Calculated properties

compound; space group; theory; remark; enthalpy of mixing ΔH_mix from the Cm end members Ge2Sb2Te5 and Ge2Bi2Te5 [meV/atom]
Ge2BiSbTe5; #8; revTPSS; doubtful: it includes the strain energy of another functional's geometry; 0.818